cubic MnNiAlSi(1 1 0) surface [F-43m] (t_film = 6.0 Å) was studied in GGA-PBE (remark: doubtful), where its total magnetic moment per atom equals 0.50 μ_B/atom.

orthorhombic CdZnF4(1 0 0) surface [Cmmm] (t_film = 13.9 Å) was studied in GGA-PBE (remark: doubtful: it includes the strain energy of another functional's geometry), where its surface energy equals 0.57 J/m^2.

Within GGA-PBE, a lead-for-indium substitution (site 6 of 6) in monoclinic In6P5Sb [Pm] (1 of 12 replaced) is found to have a theoretical HOMO-LUMO gap of 0.000 eV.

Within GGA-PBEsol, the (100) surface of YSc2InN4 [I-4m2] (11.6 Å film) is found to have a ⟨dNN⟩ of 2.220 Å, a slab thickness d between the centres of the outermost atoms of 9.401 Å and a shortest nearest-neighbor distance of 2.163 Å.

Within DFT-LDA, face-centered cubic Ru(1 1 1) surface (t_film = 13.2 Å) (remark: doubtful: it includes the strain energy of another functional's geometry) is found to have a surface energy of 2.88 J/m^2.

Within r2SCAN+rVV10, a neutral sodium vacancy defect in tetragonal Na2Ti2Sb2O [I4/mmm] (periodic cell with 35 atoms) (remark: doubtful: the average over energy may be far from the value at the Fermi level itself, and can even change the other way) is found to have a density of states within about 0.4 eV of the Fermi energy of 0.456 states/eV per atom.

rhombohedral ScZnAlO4 [R3m] was studied in rigid-ion Morse (force field) (remark: without LO-TO splitting), where its highest Γ-point phonon frequency equals 795 cm-1.

Within GGA-PBE, a neutral As vacancy in Al2PAs [Cm] (under -3.6% of biaxial strain in the (11-20) plane ({110} on the underlying cubic axes), 36-atom cell) (remark: doubtful) is found to have a total spin magnetic moment of the cell of 0.105 μB and a maximum spin magnetic moment on a single atom of 0.009 μB.

Within SevenNet-l3i5 (machine-learned potential), ScYO3 [C2/m] is found to have a heat of formation of -3.45 eV/atom.

Within optB86b-vdW, monoclinic Sc3AlIn2N6 [Cm] (remark: doubtful: it includes the strain energy of another functional's geometry) is found to have a heat of formation of -1.19 eV/atom.

A neutral Mg vacancy in a sheet of MgI2 (36-atom cell) was studied in HSE, where its EA equals 6.71 eV.

Within GGA-PBE, the (010) surface of WMo [Cmmm] (6.7 Å film) is found to have a surface energy of 3.11 J/m^2.

A neutral hydrogen interstitial in chalcopyrite CuGaS2 (periodic cell with 32 atoms) was studied in vdW-DF-C09 (remark: doubtful: the moment doesn't fit the electron count, so bands are partly filled on this k-mesh), where its total spin magnetic moment of the cell equals 0.778 μB and its maximum spin magnetic moment on a single atom equals 0.184 μB.

Within r²SCAN, zinc-blende AlN(1 1 0) surface (t_film = 4.7 Å) is found to have a VBM depth below vacuum of 5.32 eV. Experimentally, AlN (P63mc) has an ionisation energy of 9.5 eV (air-exposed epitaxial film, unchanged after sputter and anneal, synchrotron ARUPS).

Within GGA-PBEsol, a neutral hafnium vacancy defect in rhombohedral HfNbCN [R3m] (pure-element reservoirs, 28-atom supercell) (remark: doubtful: it includes the strain energy of another functional's geometry) is found to have a formation energy E_f of 4.69 eV.

Within PBE+D3(BJ), an ultrathin sheet of monoclinic HfSnSe4 [C2/m] (2 monolayers) is found to have a hole effective mass mh* harmonically averaged over directions of 0.257 m_0.